First-principles data

InGaZnO₄ in a low-density amorphous state at 5.53 g/cm³, 13 non-hydroxyl O atoms (those within 4 Å of the defect) at interstitial H (charge +1; as a hydroxyl; nearest metals Ga at 2.3 Å, In at 2.8 Å, In at 2.9 Å, In at 3.2 Å and In at 3.3 Å) / r²SCAN (remark: not checked against measurements; a learned potential made the glass; without the cell's charged background, about 0.2 eV higher per unit of positive charge) / average defect-induced change in the initial-state O 1s binding energy of the same atoms: 0.14 eV
cleavage of the CFI–CF₂ bond in gas-phase C₂F₃I, parent molecule: trifluoroiodoethylene / PBE0-D3(BJ)//ωB97X-D3(BJ) (remark: not checked against measurements) / energy required to break the bond at T = 0 K: 4.01 eV
regular Si-O bond near the interface of SiO2 on Si(001), 0.7 Å into the amorphous SiO2 from interface 1, total charge 0, reaction: among the atoms of Si-O + H2O, a step that breaks O-H and forms Si-O and O-H / HISS (remark: one path at one site in one model; the reactants have a lower arrangement; not checked against measurements) / reaction energy, ΔE: 0.83 eV
unfunctionalized Cu₂O(111), ordered monolayer of the phosphonic acid C10H6F17O3P (R-PO(OH)2 → RPO3H* + H*, R = 1H,1H,2H,2H-perfluorodecyl, H* on a surface anion) / r²SCAN+rVV10 on rev-vdW-DF2 geometries (remark: this kind of calculation missed its lab check; a non-stoichiometric surface may be more stable; at one density or more, includes a rearrangement of the surface; at one density or more, a proton has passed between the heads, so the equation gives their average form; at one density or more, protons moved, so the layer isn't quite the equation's product) / packing density with the lowest energy per molecule among 1.61, 2.15 and 3.23: 2.15 molecules/nm²